| compound | symmetry | case | theory | remark | formation enthalpy [eV] |
|---|---|---|---|---|---|
| Zr2Cu2P3 | P-1 | neutral P-on-Cu antisite (4-fold site), 28-atom cell, from the pure elements | MACE-MPA-0 (machine-learned potential) | - | 1.67 |
| PdPt3Ca2Si4 | C222, #21 | neutral Pt self-interstitial, pure-element reservoirs, 30-atom supercell | HSE06 hybrid DFT | doubtful: it includes the strain energy of another functional's geometry | 0.77 |
| ZnMgO2 | P63mc, #186 | neutral vacant Mg site, pure-element reservoirs, 32-atom supercell | DFT (PBEsol) | - | 8.25 |
| Zn8Pd4Y | C2/m, #12 | neutral vacant Zn site (site 1 of 4), pure-element reservoirs, 26-atom supercell | HSE06 hybrid DFT | doubtful: it includes the strain energy of another functional's geometry | 0.92 |
| SnIn2Ba5 | Fmmm, #69 | neutral antisite Sn on the In sublattice (site 1 of 2), pure-element reservoirs, 32-atom supercell | HSE06 hybrid DFT | doubtful: it includes the strain energy of another functional's geometry | -0.98 |
| Pt2Au13 | P-1 | neutral Pt interstitial, 30-atom cell, Pt-rich | r2SCAN meta-GGA | - | 3.65 |
| WNb2TaSe8 | Pmm2, #25 | neutral antisite Se on the Ta sublattice, pure-element reservoirs, 48-atom supercell | rev-vdW-DF2 | - | 3.42 |
| Ga3AuNi4 | P4/mmm, #123 | neutral vacant Au site, pure-element reservoirs, 32-atom supercell | DFT-LDA | doubtful: it includes the strain energy of another functional's geometry | 1.71 |
| Zn2MgS3 | I-4m2, #119 | neutral antisite Zn on the Mg sublattice, pure-element reservoirs, 30-atom supercell | r2SCAN meta-GGA | - | 1.31 |
| WTa2Zr3C6 | P1, #1 | neutral C self-interstitial, pure-element reservoirs, 36-atom supercell | r2SCAN meta-GGA | doubtful: it includes the strain energy of another functional's geometry | 4.99 |
| Bi2ZnZr3Hf3 | P31m, #157 | neutral antisite Zn on the Zr sublattice, pure-element reservoirs, 27-atom supercell | HSE06 hybrid DFT | doubtful: it includes the strain energy of another functional's geometry | 2.00 |
| HgCd3Mg2S6 | Cm, #8 | neutral vacant S site (next to 2 Cd, 1 Hg and 1 Mg), pure-element reservoirs, 36-atom supercell | r2SCAN meta-GGA | - | 2.41 |
| Sn2ZnCd3O8 | Imm2, #44 | neutral antisite Zn on the Cd sublattice (4-fold site), pure-element reservoirs, 28-atom supercell | MACE-MPA-0 (machine-learned potential) | - | -0.40 |
| AlPt2Ti | P4/mmm, #123 | neutral antisite Al on the Ti sublattice, -1% biaxial (001) strain, 48-atom supercell, elemental reference states | PET-MAD-S 1.6 (machine-learned potential) | - | 0.30 |
| Sc5CN4 | I4/m | neutral Sc vacancy (next to 2 C and 4 N), 30-atom cell, from the pure elements | DFT (PBEsol) | - | 8.92 |
| Nb3TaHf3C7 | Cm, #8 | neutral vacant C site (site 7 of 7), pure-element reservoirs, 42-atom supercell | r2SCAN meta-GGA | - | 0.12 |
| SnVS3Te | P3m1, #156 | neutral antisite S on the Sn sublattice, pure-element reservoirs, 24-atom supercell | DFT-LDA | doubtful: it includes the strain energy of another functional's geometry | 2.22 |
| Zn2HgS2Se | R3m, #160 | neutral S self-interstitial, pure-element reservoirs, 24-atom supercell | DFT (PBEsol) | - | 2.65 |
| Zn7Ga3 | P-1 | neutral Zn-on-Ga antisite (10-fold site), 30-atom cell, Ga-rich | vdW-DF-cx | doubtful: it includes the strain energy of another functional's geometry | -0.14 |
| Al2PdPt8 | P-1, #2 | neutral vacant Pt site (site 4 of 4), pure-element reservoirs, 33-atom supercell | DFT (PBEsol) | - | 1.48 |
| Ga2PtIrBa | P4/nmm, #129 | neutral antisite Ga on the Ir sublattice, pure-element reservoirs, 30-atom supercell | MACE-MPA-0 (machine-learned potential) | - | 0.35 |
| NiPd4 | R-3m, #166 | neutral antisite Ni on the Pd sublattice (next to 3 Ni and 9 Pd), palladium-rich, 35 atoms/cell | r²SCAN+rVV10 | doubtful: it includes the strain energy of another functional's geometry | 0.37 |
| Al4PAsSb2 | I-4, #82 | neutral vacant Sb site (site 2 of 2), pure-element reservoirs, 40-atom supercell | DFT-LDA | doubtful: it includes the strain energy of another functional's geometry | 3.85 |
| Ga4In4As7Sb | Pm, #6 | neutral vacant In site (site 4 of 4), pure-element reservoirs, 32-atom supercell | N12 | doubtful: it includes the strain energy of another functional's geometry | 2.91 |
| Ga5Co | I4/mcm, #140 | neutral B interstitial, cobalt-rich, 24 atoms/cell | AM05 | doubtful: it includes the strain energy of another functional's geometry | 1.45 |
| In5P2As2Sb | Cm | neutral H interstitial, 30-atom cell, from the pure elements | r²SCAN+SOC | doubtful: it includes the strain energy of another functional's geometry | 1.57 |
| Ti2IrCo2PtAl2 | P-4m2 | neutral Ti-on-Al antisite, 32-atom cell, from the pure elements | MACE-MPA-0 (machine-learned potential) | doubtful: it relaxed to a cell whose proportions differ from the given one's by over 8% | 0.83 |
| WSSe | Pmma | neutral Se vacancy, 24-atom cell, from the pure elements | PET-OMat-S+D3(BJ) (machine-learned potential) | - | 3.24 |
| SnPb7Se8 | P-1, #2 | neutral antisite Sn on the Se sublattice (site 4 of 4), pure-element reservoirs, 32-atom supercell | AM05 | doubtful: it includes the strain energy of another functional's geometry | 2.56 |
| AlAuMoTi | Pmmm, #47 | neutral antisite Al on the Ti sublattice, pure-element reservoirs, 32-atom supercell | DFT (PBEsol) | - | 0.38 |
| LaScNi10 | Pmmm | neutral B interstitial, 24-atom cell, from the pure elements | r²SCAN+rVV10 | doubtful: it includes the strain energy of another functional's geometry | 0.48 |
| Sr2Zn3Ga4Si | P-4m2 | neutral Si interstitial, 30-atom cell, from the pure elements | optB88-vdW | doubtful: it includes the strain energy of another functional's geometry | 2.77 |